Simulation summary

Within PBEsol, a (0001) film of Fe (about 10 Å thick) (remark: doubtful) is found to have a density of states N(E) averaged over approximately E$_{F}$ ± 0.2 eV of 1.664 states/eV per atom. CaGa2 (space group P63/mmc) was studied in revPBE, where its density of states N(E) averaged over approximately E$_{F}$ ± 0.2 eV equals 0.130 states/eV per atom.